Computed values

Within r²SCAN+rVV10, ZrO₂ + 6.25 at.% Nd (cation basis), orthorhombic Pbca, antipolar, with 1.56% of O sites empty to balance the dopant charge (on a (001) polar-phase template at -2% epitaxial strain, in its own energetically favored orientation, one Zr₃₀Nd₂O₆₃ quasirandom configuration) is found to have a Nd effective coordination number of 6.5, a mean bond length at Nd sites of 2.347 Å, a Zr effective coordination number of 6.7, a mean bond length at Zr sites of 2.147 Å, an O effective coordination number of 3.4 and a mean bond length at O sites of 2.151 Å.